Computed values

A vacancy of Si next to interstitial H in α-quartz SiO2 (P3221) (charge +1, spin 1, about C1 symmetry, nucleus: H with 1 O at 0.96 Å, part of the defect, 2.85 Å from the atom with the most spin) was studied in DD-PBE0 on HSE06 geometries, where its isotropic hyperfine constant a of the ¹H nucleus equals -0.13 MHz, its axial component b of the ¹H hyperfine tensor (with A∥ = a + 2b) equals 3.85 MHz and its Voronoi spin population of the atom equals 0.002 electrons.
An O atom (bonded to 1 In, 1 Ga and 1 Zn; 3.19 Å from the defect) at an O vacancy holding one H (charge +1; as H on metal; the missing O was bonded to 2 In and 1 Zn; nearest metals In at 2.0 Å, Zn at 2.1 Å, In at 2.1 Å, Ga at 3.5 Å and In at 3.5 Å) in amorphous In-Ga-Zn oxide (In:Ga:Zn = 4:2:3) was studied in LAK on r²SCAN geometries (remark: such values missed their lab check; a learned potential made the glass), where its electric quadrupole coupling constant C_Q of the O-17 nucleus equals 3.89 MHz.